| Compound | System | Theory | Remark | Result |
|---|---|---|---|---|
| SiH3N(CH3)2 on Co/Si-terminated CoSi2(110) | - | optB88-vdW//rev-vdW-DF2 | the same calculation in rev-vdW-DF2 missed its lab check; an adsorbed state has a lower form, perhaps behind a barrier | energy of adsorption (negative = exothermic) -0.97 eV; E_form using CH4, NH3, SiH4 and H2 gases as references 0.60 eV |
| pyrrole adsorbed on Si(111), with one H on each top Si atom | adsorbed without dissociation, 0.87/nm² | r²SCAN+rVV10 | not checked against measurements | adsorption energy, defined as E(adsorbate/surface) − E(surface) − E(free adsorbate) -0.32 eV |
| N2O(ads) on CH2CHCH2-precovered Mo(110) with a CH2CHCH2 areal density of 2.7 × 10^14 cm⁻² | A = 1.12 nm² | rev-vdW-DF2 | this method missed its lab check on clean surfaces; an adsorbed state may be short-lived; it may split as it lands | energy of adsorption (negative = exothermic) -3.17 eV |
| SiH3N(CH3)2 adsorbed on Si-terminated MnP-type RhSi(011) (axes b < a < c) precovered with 3.8 N(CH3)2 per nm² | A = 1.58 nm² | optB88-vdW//rev-vdW-DF2 | the same calculation in rev-vdW-DF2 missed its lab check on clean surfaces; an adsorbed state may be short-lived; it may split as it lands | energy of adsorption (negative = exothermic) -0.51 eV |
| WF6 adsorbed on Ge(111)-(1×1)-Cl with monolayer Cl termination of the top Ge atoms | adsorbed without dissociation, 0.80/nm² | rev-vdW-DF2//r²SCAN+rVV10 | not checked against measurements | adsorption energy, defined as E(adsorbate/surface) − E(surface) − E(free adsorbate) -0.17 eV |
| NO on fluorinated cubic bixbyite Y2O3(111) with F_br at 3.1 nm⁻² | adsorbed without dissociation, 0.52/nm² | r²SCAN+rVV10 | not checked against measurements | adsorption energy, defined as E(adsorbate/surface) − E(surface) − E(free adsorbate) -0.51 eV |
| H2 adsorbate on Al/Cu-terminated θ-phase CuAl2(101) | - | RPBE//rev-vdW-DF2 | the same calculation in rev-vdW-DF2 missed its lab check | energy of adsorption (negative = exothermic) 0.01 eV |
| SiH(NMe2)3 adsorbed on hydroxylated bixbyite In2O3(111), with 3.4 bridging OH per nm² | adsorbed without dissociation, 0.56/nm² | RPBE-D3//r²SCAN+rVV10 | not checked against measurements; at best metastable, as a reacted form is lower in r2SCAN+rVV10 | adsorption energy, defined as E(adsorbate/surface) − E(surface) − E(free adsorbate) -1.20 eV |
| Si2H6 adsorbed on bare wurtzite ZnO(10-10) | coverage 0.75 per nm², intact | RPBE-D3//r²SCAN+rVV10 | not checked against measurements; at best metastable, as a reacted form is lower in r2SCAN+rVV10 | adsorption energy, defined as E(adsorbate/surface) − E(surface) − E(free adsorbate) -0.84 eV |
| HNMe2 adsorbed on bare Ru(10-10) | adsorbed without dissociation, 1.09/nm² | r²SCAN+rVV10 | this method missed its lab check | adsorption energy, defined as E(adsorbate/surface) − E(surface) − E(free adsorbate) -1.80 eV |
| octafluorocyclobutane adsorbed on hydroxylated β-Ga2O3(010), with 5.8 terminal OH and 5.8 bridging OH per nm² | adsorbed without dissociation, 0.73/nm² | ωB97M-V//r²SCAN+rVV10 | not checked against measurements | adsorption energy, defined as E(adsorbate/surface) − E(surface) − E(free adsorbate) -0.57 eV |
| AlCl3 adsorbed on (110)-oriented, Al/Co-terminated CoAl after prior adsorption of 3.3 PF3 per nm² | A = 0.91 nm² | r²SCAN+rVV10//rev-vdW-DF2 | the same calculation in rev-vdW-DF2 missed its lab check on clean surfaces; the slab's lower magnetic state isn't used | energy of adsorption (negative = exothermic) -2.31 eV |
| SiCl4 adsorbed on a Ni/Si-terminated NiSi(111) slab already carrying 0.6 iPr-dad per nm² | 1.54 nm² cell, iPr-dad: 1,4-diisopropyl-1,4-diazabutadiene | rev-vdW-DF2 | this method missed its lab check on clean surfaces | energy of adsorption (negative = exothermic) -0.50 eV |
| SiH2I2 adsorbed on bare MgO(100) | coverage 0.71 per nm², intact | ωB97M-V//r²SCAN+rVV10 | not checked against measurements | adsorption energy, defined as E(adsorbate/surface) − E(surface) − E(free adsorbate) -1.45 eV |
| Ru(tmm)(CO)3 adsorbed on Al-terminated RuAl(100) precovered with 14.9 Al per nm² | 1.61 nm² cell, tmm: trimethylenemethane | RPBE//rev-vdW-DF2 | the same calculation in rev-vdW-DF2 missed its lab check on clean surfaces; the surface itself rearranges; an adsorbed state may be short-lived; the layer is metastable | energy of adsorption (negative = exothermic) 0.44 eV |
| SiF4 on the (100) surface of iridium | - | r²SCAN+rVV10//rev-vdW-DF2 | the same calculation in rev-vdW-DF2 missed its lab check | energy of adsorption (negative = exothermic) -0.32 eV; formation energy E_f with respect to gaseous HF, SiH4 and H2 -5.85 eV |